an isolated slab with 8 metal-atom layers built from bulk P21/c HfO$_2$ in the (110) orientation (ε$_{xx}$ = ε$_{yy}$ = +1.5%, clean slab) was studied in r2SCAN+rVV10 (remark: not checked against measurements), where its mean cation–O bond length for 2-coordinate O at the surface equals 1.98 Å, its mean Bader charge q$_B$ of μ_2-O at the surface equals -1.25 e, its mean cation–O bond length for 3-coordinate O at the surface equals 2.11 Å and its mean Bader charge q$_B$ of μ_3-O at the surface equals -1.31 e.

Within r2SCAN+rVV10, a free-standing (100) film of 8 cation layers cut from polar orthorhombic (Pca21) Hf0.5Zr0.5O2 (polar axis c, Hf and Zr in alternate planes, with 2 H2O taken up on each face per 26 Å² cell) (remark: not checked against measurements) is found to have an average M–O_2c bond length on the negative polar face of 2.01 Å, a mean atoms-in-molecules (AIM) charge per O atom bonded to 2 cations at the negative (P−) polar face of -1.26 e, an average M–O_3c bond length on the negative polar face of 2.13 Å, a mean atoms-in-molecules (AIM) charge per O atom bonded to 3 cations at the negative (P−) polar face of -1.34 e, a ⟨d(M–OH)⟩ for μ_2-OH on the P− face of 2.20 Å and an average Bader charge of OH coordinated to 2 cations on the negatively polarized surface of -0.70 e.

Within r2SCAN+rVV10, a freestanding (111)-oriented ZrO$_2$ thin film 4 cation layers thick, cut from the ferroelectric orthorhombic Pca2_1 phase (polar along c, both faces bare) (remark: not checked against measurements) is found to have a ⟨d$_M$–O⟩ for μ_2-O at the positive polar surface of 2.01 Å, an avg. Bader charge of O (CN = 2, +P surface) of -1.27 e, a ⟨d$_M$–O⟩ for μ_3-O at the positive polar surface of 2.18 Å, an avg. Bader charge of O (CN = 3, +P surface) of -1.34 e, a ⟨d$_M$–O⟩ for μ_4-O at the positive polar surface of 2.23 Å and an avg. Bader charge of O (CN = 4, +P surface) of -1.37 e.